Computed values

Calculations on NiAu<sub>2</sub>Si in I4/mmm with r²SCAN yield a ΔH<sub>f</sub> of 0.17 eV atom⁻¹.